Simulation summary

Compound; Theory; Result
S_Si in the film at the a-Ti0.50Si0.50/Si interface (sample 7, site 3, neighbors: 7 Ti, 1 Si); r2SCAN (VASP, relaxed, force limit: 0.01); "E_seg (bulk → site) -2.35 eV; electron Schottky barrier shift ΔφBn -0.0076 eV; change in volume relative to the undoped structure -0.0390 Å3"
substitutional phosphorus impurity at the amorphous-Ni0.50Si0.50-on-Si contact (sample 2, atomic plane 2, Si site 4, first shell of 1 Ni and 4 Si); HSE06 with spin–orbit coupling; "E_seg (bulk → site) -0.779 eV; electron Schottky barrier shift ΔφBn -0.322 eV"